{"formula": "monoclinic As₈Ge₃K₄Na₄Si", "sg": "C2, No. 5", "case": "-1.2% biaxial strain parallel to (001)", "xc": "PBEsol+D3", "remark": "doubtful", "conduction-band effective mass [m_0]": 0.97}
{"formula": "monoclinic InN₈Sc₇", "sg": "P2/m, No. 10", "case": "+1.5% biaxial strain parallel to (001)", "xc": "DFT-PBE", "conduction-band effective mass [m_0]": 0.27}
{"formula": "Na3ScF2I4", "sg": "I4/mmm", "xc": "DFT-PBE", "remark": "doubtful", "conduction-band effective mass [m_0]": 3.05}
{"formula": "InGaAl2Se6", "sg": "R3", "xc": "DFT-PBEsol", "remark": "doubtful: the gap is so narrow that the bands may be inverted", "conduction-band effective mass [m_0]": 0.05}
{"formula": "GeSb₂SeTe₃", "case": "ultrathin sheet, +2% uniaxial strain along the shortest lattice vector", "xc": "DFT-PBE", "conduction-band effective mass [m_0]": 0.11}
{"formula": "GeP", "case": "sheet, +0.5% biaxial strain in its plane", "xc": "DFT-r2SCAN", "conduction-band effective mass [m_0]": 0.26}
{"formula": "LuTaO4", "sg": "P-4m2", "xc": "DFT-PBEsol", "remark": "doubtful", "conduction-band effective mass [m_0]": 0.65}
{"formula": "orthorhombic O₆PbSrTi₂", "sg": "Pmm2, No. 25", "case": "sheared by +3% between the [001] and [100] axes", "xc": "DFT-r2SCAN", "remark": "doubtful", "conduction-band effective mass [m_0]": 0.78}